First-principles data

Task: estimate the r2SCAN+U+rVV10 result for Ga2VO4 (Imma) (remark: without scattering by electrons or spins).
Answer: lattice thermal conductivity along the a axis at 300 K from the Boltzmann transport equation with r2SCAN+U 24.43 W/mK, lattice thermal conductivity along the b axis at 300 K (BTE, r2SCAN+U) 24.65 W/mK, κL along c at 300 K (r2SCAN+U, phonon BTE) 27.42 W/mK, orientation-averaged κph at 300 K with all elements monoisotopic (Boltzmann transport, r2SCAN with a Hubbard U correction) 25.74 W/mK and maximum directional κL at 300 K from the r2SCAN+U phonon Boltzmann transport equation 27.42 W/mK

Q: What does GGA-PBEsol give for a (102)-oriented Sr2NbO4 surface (I4/mmm)?
A: The specific surface energy is 0.94 J/m^2.

Task: estimate the r2SCAN+rVV10 result for SrMg2Sb2 (P-3m1).
Answer: E_form -0.93 eV per atom

Q: What does r2SCAN+U give for MnReF6 (R-3)?
A: The bulk elastic modulus is 17 GPa.

Q: What does a fit to the RPA's screening (on r2SCAN's bands) give for BaTiO3 (Amm2)?
A: The inverse screening length μ is 1.44 Å⁻¹.

Q: What does r²SCAN give for YZr2Sn (I4/mmm)?
A: The magnetic moment is 0.00 μB/atom.

Task: estimate the r²SCAN result for Sr4CdO5 (I4/m).
Answer: shear modulus μ 55 GPa and Young modulus 139 GPa

Task: estimate the HSE06 with spin-orbit coupling result for SiAsS (P-1).
Answer: difference between the direct and fundamental band gaps (HSE06+SOC) 0.59 eV and decrease in the HSE06 bandgap on including SOC 0.00 eV

Task: estimate the r²SCAN result for KGe (I41/acd).
Answer: shear modulus μ 11 GPa and Young modulus 27 GPa

Task: estimate the HSE result for GaSiO3 (P4_32_12).
Answer: calculated band gap Eg 4.78 eV

Task: estimate the HSE result for SnH4 (C2/c).
Answer: calculated direct gap Eg^dir 6.35 eV

Task: estimate the r2SCANh result for garnet-type Ca3Ga2Ge3O12.
Answer: E_form -2.49 eV per atom

Task: estimate the r2SCAN+U result for K2Cu3Ge5O14 (P-1).
Answer: mean free path at which the normalized cumulative κph reaches 0.5 at 300 K in r²SCAN+U BTE calculations 19.2 nm and Γ_4ph/Γ_total of heat-carrying phonons at 300 K (r2SCAN+U, BTE) 17.3 %

Q: What does Boltzmann equation in r2SCAN give for LuZnAsO (P4/nmm)?
A: The fraction of the phonon thermal conductivity carried by interband tunneling at 300 K (r2SCAN BTE) is 3.06 %, the κph anisotropy ratio (max/min, 300 K, r2SCAN-BTE) is 2.74, the smallest eigenvalue of the κL tensor at 300 K (r2SCAN-BTE) is 2.23 W/mK, the average frequency-normalised phonon linewidth at 300 K (Boltzmann transport, r2SCAN) is 2.84 % and the r2SCAN direction-averaged lattice thermal conductivity κL at 300 K is 4.8 W/mK.

Task: estimate the r²SCAN result for Mg2InAsN4 (Pmn2_1).
Answer: volume 12.8 Å3/atom

Task: estimate the r²SCAN result for the (100) surface of Al2VO5 (Cmcm).
Answer: specific surface energy 1.24 J/m^2